Simulation summary

| Formula | Symmetry | Case | Functional | Remark | Electron work function [eV] | lab value |
|---|---|---|---|---|---|---|
| GaInLi₃ | - | (11-20) film, approximately 9 Å thick | RPBE | - | 3.70 | - |
| rock-salt indium(III) nitride (0 0 1) surface | Fm3̄m, no. 225 | thickness t = 4.7 Å | DFT (PBEsol) | doubtful | 4.33 | - |
| PbCd4S5 | C2/m | (010) surface, 5.8 Å film | WC | - | 4.55 | - |
| rock-salt titanium mononitride (0 0 1) surface | Fm3̄m, no. 225 | thickness t = 12.7 Å | DFT (PBEsol) | - | 3.04 | TiN (Fm-3m): work function 3.75 eV |
| MnVO4 | Cmmm | (100) surface, 9.4 Å film | DFT (PBEsol) | - | 6.35 | - |
| NiTiGe₂ (1 1 0) surface | Pmn2₁, no. 31 | thickness t = 9.8 Å | DFT-LDA | - | 4.60 | - |
| ferrous sulfide (0 0 1) surface | Pnma, no. 62 | thickness t = 11.1 Å | WC | doubtful | 5.07 | - |
| Fe2AsCl | - | Te substituting for Cl in a sheet, 11.1% Te | DFT (PBEsol) | doubtful | 5.14 | - |
| Ta₃CN₂ (0 1 0) surface | Imm2, no. 44 | thickness t = 4.5 Å | DFT (PBE) | - | 4.71 | - |
| hcp copper (0001) surface | - | thickness t = 6.4 Å | revPBE | - | 4.65 | Cu (Fm-3m): work function 4.65 eV (clean metal electrode) |
| copper(II) oxide (1 0 1) surface | P4₂/mmc, no. 131 | thickness t = 7.7 Å | PBE+D3(BJ) | - | 5.38 | CuO (C2/c): work function 5.34 eV (photoemission) |
| Al₄TaTi (0 1 0) surface | Amm2, no. 38 | thickness t = 7.8 Å | DFT (PBEsol) | - | 4.40 | - |